First-principles data

According to optB88-vdW//r2SCAN+rVV10, tricarbonyl(trimethylenemethane)ruthenium adsorbed on a full inhibitor layer of benzotriazole (bound by benzotriazole + OH* → C6H4N3* + H2O; 2.1 per nm²), less one molecule per cell, on amorphous SiO₂ with 4.1 OH/nm² (lateral cell area: 1.45 nm²) (remark: not checked against measurements; one patch of a glass that a learned potential made; the reference layer relaxed to a lower form; the slab has a lower form) has an E_ads of the molecule (negative = bound) of -0.95 eV.

At the rev-vdW-DF2//r2SCAN+rVV10 level, (cyclopentadienyl)tris(dimethylamido)hafnium adsorbed on a full inhibitor layer of pyrrole (bound by pyrrole → C4H4N* + ½ H2; 4.7 per nm²) on clean W(110) (lateral cell area: 1.48 nm²) (remark: not checked against measurements) shows an E_ads of the molecule (negative = bound) of -0.93 eV.

According to optB88-vdW//r2SCAN+rVV10, bis(ethylcyclopentadienyl)ruthenium adsorbed on a full inhibitor layer of acetylacetone (enol) (bound by Hacac + NH2* → C5H7O2* + NH3; 3.4 per nm²), less one molecule per cell, on amorphous Si3N4 with 4.3 NH2 and 4.3 NH per nm² (1.16 nm² cell) (remark: not checked against measurements; one patch of a glass that a learned potential made; the slab has a lower form) has an E_ads of the molecule (negative = bound) of -1.09 eV.

According to rev-vdW-DF2//r2SCAN+rVV10, (ethylcyclopentadienyl)(pyrrolyl)ruthenium adsorbed on a full inhibitor layer of acetylacetone (enol) (bound by Hacac → C5H7O2* + ½ H2; 2.5 per nm²) on clean Ru(0001) (lateral cell area: 1.57 nm²) (remark: not checked against measurements) has an E_ads of the molecule (negative = bound) of -0.83 eV.

According to optB88-vdW//r2SCAN+rVV10, MoCl5 adsorbed on a full inhibitor layer of (dimethylamino)trimethylsilane (bound by SiMe3(NMe2) → SiC3H9* + C2H6N*; 1.3 per nm²) on clean TiSi₂(001) with the C54 structure (lateral cell area: 1.57 nm²) (remark: not checked against measurements; includes a rearrangement of the surface; the slab has a lower form) has an E_ads of the molecule (negative = bound) of -6.47 eV.

At the r2SCAN+rVV10 level, methoxo(methyl)bis(methylcyclopentadienyl)hafnium adsorbed on a full inhibitor layer of butylphosphonic acid (bound by BuPO3H2 + OH* → PC4H10O3* + H2O; 3.3 per nm²) on amorphous HfO₂ with 6.7 OH/nm² (lateral cell area: 1.19 nm²) (remark: not checked against measurements; one patch of a glass that a learned potential made) shows an E_ads of the molecule (negative = bound) of -0.91 eV.

According to HSE06-D3(BJ)//r2SCAN+rVV10, tricarbonyl(trimethylenemethane)ruthenium adsorbed on a full inhibitor layer of acetylacetone (enol) (bound by Hacac + OH* → C5H7O2* + H2O; 3.1 per nm²), less one molecule per cell, on amorphous Ta₂O₅ with 4.7 OH/nm² (lateral cell area: 1.27 nm²) (remark: not checked against measurements; one patch of a glass that a learned potential made; the slab has a lower form) has an E_ads of the molecule (negative = bound) of -0.95 eV.

According to rev-vdW-DF2//r2SCAN+rVV10, TaCl5 adsorbed on a full inhibitor layer of butanethiol (bound by BuSH → C4H9S* + ½ H2; 6.1 per nm²), less one molecule per cell, on clean Cu(111) (lateral cell area: 1.48 nm²) (remark: not checked against measurements) has an E_ads of the molecule (negative = bound) of -0.64 eV.

At the rev-vdW-DF2//r2SCAN+rVV10 level, bis(cyclopentadienyl)ruthenium adsorbed on TiN(111) terminated by a full O overlayer where the next N plane would sit, with one H per three O (lateral cell area: 0.93 nm²) (remark: not checked against measurements) shows an E_ads of the molecule (negative = bound) of -0.83 eV.

According to HSE06-D3(BJ)//r2SCAN+rVV10, MoO2Cl2 adsorbed on a full inhibitor layer of butanethiol (bound by BuSH + OH* → C4H9S* + H2O; 5.2 per nm²) on amorphous InGaZnO₄ with 6.9 OH/nm² (lateral cell area: 1.16 nm²) (remark: not checked against measurements; one patch of a glass that a learned potential made; the slab has a lower form) has an E_ads of the molecule (negative = bound) of -0.50 eV.

At the ωB97M-V//r2SCAN+rVV10 level, dicarbonyl(methylcyclopentadienyl)(nitrosyl)molybdenum adsorbed on a full inhibitor layer of aniline (bound by aniline + OH* → C6H6N* + H2O; 4.5 per nm²), less one molecule per cell, on amorphous Al2O3 with 7.2 OH per nm² (1.11 nm² cell) (remark: not checked against measurements; one patch of a glass that a learned potential made; the slab has a lower form) shows an E_ads of the molecule (negative = bound) of -0.71 eV.

At the r2SCAN+rVV10 level, MoO2Cl2 adsorbed on a full inhibitor layer of methanethiol (bound by MeSH → CH3S* + ½ H2; 7.8 per nm²), less one molecule per cell, on bare Mo(110) (1.54 nm² cell) (remark: not checked against measurements; the inhibitors move aside, over an unknown barrier) shows an E_ads of the molecule (negative = bound) of -2.63 eV.